Relaxed structures from a DFT study of Ti(CH3)2 adsorbed on Si/Ti-terminated C54-TiSi2(131) (axes a < b < c)

They can include metastable forms and reference structures, such as a clean host or a free molecule. Learned potentials proposed many of the starting structures, and made any amorphous part.

A slab (C2H6Si48Ti25), relaxed in rev-vdW-DF2 with the first 36 atoms held:
81
Lattice="11.2998 0 0 -0.3276 9.7828 0 0 0 22.5" pbc="T T F"
Ti 2.534 0.134 6.02
Si -0.004 1.211 6
Si 8.731 2.317 6.04
Ti 6.192 3.394 6.02
Si 3.653 4.472 6
Si 1.088 5.578 6.04
Ti 9.849 6.655 6.02
Si 7.311 7.733 6
Si 4.746 8.839 6.04
Si 6.667 0.95 6.576
Si 4.103 2.057 6.615
Ti 1.564 3.134 6.596
Si 10.325 4.211 6.576
Si 7.76 5.317 6.615
Ti 5.221 6.395 6.596
Si 2.682 7.472 6.576
Si 0.117 8.578 6.615
Ti 8.879 9.656 6.596
Si 4.083 0.167 8.302
Si 1.518 1.274 8.342
Ti 10.279 2.351 8.322
Si 7.74 3.428 8.302
Si 5.175 4.535 8.342
Ti 2.636 5.612 8.322
Si 0.098 6.689 8.302
Si 8.832 7.796 8.342
Ti 6.294 8.873 8.322
Si 8.189 1.013 8.918
Ti 5.651 2.09 8.898
Si 3.112 3.168 8.878
Si 0.547 4.274 8.918
Ti 9.308 5.351 8.898
Si 6.769 6.428 8.878
Si 4.204 7.535 8.918
Ti 1.666 8.612 8.898
Si 10.427 9.69 8.878
Si 0.514 2.385 10.622
Si 4.177 5.635 10.614
Si 1.639 6.748 10.631
Si 7.817 8.918 10.614
Si 5.584 0.257 10.686
Ti 3.048 1.325 10.668
Si 9.25 3.529 10.693
Ti 6.703 4.59 10.682
Ti 10.358 7.859 10.679
Ti 9.729 1.047 11.222
Si 7.226 2.144 11.172
Ti 2.087 4.289 11.216
Si 10.886 5.425 11.213
Ti 5.736 7.561 11.205
Si 3.229 8.655 11.187
Si 4.605 3.255 11.277
Si 8.266 6.529 11.288
Si 0.635 9.775 11.289
Si 0.731 7.747 12.84
Ti 7.111 0.278 12.888
Si 4.663 1.261 12.886
Ti 10.787 3.543 12.891
Si 8.338 4.569 12.94
Ti 3.152 6.764 12.87
Si 1.97 2.451 12.995
Si 5.631 5.725 12.971
Si 9.292 9.024 13.007
Ti 6.197 3.259 13.442
Si 8.684 2.143 13.483
Si 3.627 4.284 13.489
Si 7.241 7.588 13.466
Si 4.752 8.601 13.513
Si 11.219 1.124 13.603
Si 1.141 5.329 13.557
Ti 9.862 6.592 13.559
Ti 2.189 9.733 13.569
Ti -0.115 8.761 14.943
H 2.887 0.515 15.69
H 9.454 6.18 15.765
C 10.06 7.114 15.807
C 1.745 9.539 15.813
H 9.417 7.84 16.354
H 2.196 8.708 16.384
H 1.35 0.293 16.477
H 10.929 6.85 16.451

A slab (C2H6Si48Ti25), relaxed in rev-vdW-DF2 with the first 36 atoms held:
81
Lattice="11.2998 0 0 -0.3276 9.7828 0 0 0 22.5" pbc="T T F"
Ti 2.534 0.134 6.02
Si -0.004 1.211 6
Si 8.731 2.317 6.04
Ti 6.192 3.394 6.02
Si 3.653 4.472 6
Si 1.088 5.578 6.04
Ti 9.849 6.655 6.02
Si 7.311 7.733 6
Si 4.746 8.839 6.04
Si 6.667 0.95 6.576
Si 4.103 2.057 6.615
Ti 1.564 3.134 6.596
Si 10.325 4.211 6.576
Si 7.76 5.317 6.615
Ti 5.221 6.395 6.596
Si 2.682 7.472 6.576
Si 0.117 8.578 6.615
Ti 8.879 9.656 6.596
Si 4.083 0.167 8.302
Si 1.518 1.274 8.342
Ti 10.279 2.351 8.322
Si 7.74 3.428 8.302
Si 5.175 4.535 8.342
Ti 2.636 5.612 8.322
Si 0.098 6.689 8.302
Si 8.832 7.796 8.342
Ti 6.294 8.873 8.322
Si 8.189 1.013 8.918
Ti 5.651 2.09 8.898
Si 3.112 3.168 8.878
Si 0.547 4.274 8.918
Ti 9.308 5.351 8.898
Si 6.769 6.428 8.878
Si 4.204 7.535 8.918
Ti 1.666 8.612 8.898
Si 10.427 9.69 8.878
Si 0.518 2.408 10.618
Si 4.179 5.634 10.626
Si 1.643 6.745 10.633
Si 7.831 8.913 10.624
Si 5.598 0.257 10.685
Ti 3.051 1.326 10.669
Si 9.25 3.527 10.692
Ti 6.707 4.59 10.684
Ti 10.353 7.853 10.659
Ti 9.728 1.058 11.191
Si 7.228 2.145 11.18
Si 10.873 5.413 11.205
Ti 5.752 7.56 11.193
Si 3.238 8.671 11.195
Si 0.948 0.034 11.267
Si 4.615 3.241 11.282
Ti 2.085 4.3 11.288
Si 8.267 6.52 11.305
Si 0.659 7.825 12.692
Ti 7.124 0.277 12.884
Si 4.663 1.23 12.944
Ti 10.8 3.53 12.885
Ti 3.138 6.77 12.878
Si 9.261 9 12.944
Si 1.962 2.391 13.002
Si 8.346 4.555 12.967
Si 5.645 5.741 12.987
Ti 6.214 3.24 13.444
Si 11.182 1.046 13.51
Si 8.741 2.115 13.52
Si 3.716 4.245 13.453
Ti 9.904 6.561 13.522
Si 7.251 7.585 13.505
Si 4.775 8.573 13.511
Ti 2.198 9.685 13.548
Si 1.161 5.308 13.597
Ti 0.979 7.37 15.011
H 9.296 6.5 15.621
H 2.89 0.296 15.7
C 10.29 6.993 15.777
C 1.965 9.138 15.791
H 10.047 7.95 16.275
H 2.639 8.461 16.364
H 1.108 9.418 16.439
H 10.795 6.325 16.516
